First-principles data

(101)-oriented alpha-cristobalite SiO₂ with 4.9 Q3 Si-OH surface sites per nm², band of the antisymmetric N-C stretch of CH3 bonded to N (3 modes per cell) at the reacting site after the step La-O-H* + Hf(NMe2)4 → La-O-Hf(NMe2)3* + HNMe2 (earlier: LaCp3 binds at O-H and loses Cp as CpH, then H2O replaces the grafted group's Cp with OH, releasing CpH (twice)), 1.6 nm² cell by r2SCAN+rVV10 (remark: such values missed their lab check in r2SCAN+rVV10; other bonds also changed, which the equation doesn't show; the product may have lower forms) → ω_harm (lowest mode of the band) 1156 1/cm, position of the band's highest-lying mode in the harmonic approximation 1179 1/cm, ω_harm for an E-field along the surface normal 1177 1/cm, harmonic wavenumber ν̃ probed by an in-plane electric field 1166 1/cm
Si(100)-(2×1) with 0.5 ML NH₂ and 0.5 ML H (one of each on every dimer, NH₂ all on one side of the row), band of the wag of NH2 bonded to Si (4 modes per cell) at the reacting site before the step N-H* + MoO2Cl2 → N-MoO2Cl* + HCl, 1.2 nm² cell by r2SCAN+rVV10 → ω_harm (lowest mode of the band) 534 1/cm, position of the band's highest-lying mode in the harmonic approximation 549 1/cm
Mo(110) (clean), band of the bend of CH bonded to two C and N (the higher in wavenumber of 2 such; 2 modes per cell) at the reacting site after the step SiH3(NiPr2) → SiH3* + NiPr2*, 1.1 nm² cell by r2SCAN+rVV10 (remark: such values missed their lab check in r2SCAN+rVV10; the product may have lower forms) → ω_harm (lowest mode of the band) 1319 1/cm, position of the band's highest-lying mode in the harmonic approximation 1334 1/cm
β-Si₃N₄(0001) with surface densities of 6.0 nm⁻² for NH₂ and 6.0 nm⁻² for NH, band of the Si-N stretch of NH2 bonded to Hf and Si (3 modes per cell) at the reacting site after the step N-H* + HfI4 → N-HfI3* + HI, 1.5 nm² cell by r2SCAN+rVV10 (remark: such values missed their lab check in r2SCAN+rVV10; the product may have lower forms) → ω_harm (lowest mode of the band) 771 1/cm, position of the band's highest-lying mode in the harmonic approximation 831 1/cm, ω_harm for an E-field along the surface normal 826 1/cm, harmonic wavenumber ν̃ probed by an in-plane electric field 812 1/cm